Computed values

Calculations on the (001) surface of TiO2 in Pnma (13.6 Å film) with MACE-MPA-0 (machine-learned potential) yield a surface energy of 0.84 J m-2. Experimentally, TiO2 (rutile, P42/mnm) has a mean surface energy of 2.2 J/m² (anhydrous surface).
Calculations on the (110) surface plane of chalcopyrite copper gallium diselenide (8.0 Å thick layer) with PBE+U yield a surface energy of 0.34 J m-2.
With EAM (force field), we obtain for the (11-20) surface plane of hexagonal close-packed aluminum (21.5 Å thick layer) a surface energy of 0.98 J m-2. Experiment gives Al (fcc, Fm-3m) a mean surface energy of 1.169 J/m² (polycrystal, ultrasonic measurement).
With PBE+D3, we obtain for the (11-20) surface plane of ZnSiPAs in R3m, no. 160 (5.8 Å thick layer) (remark: doubtful: it includes the strain energy of another functional's geometry) a surface energy of 0.62 J m-2.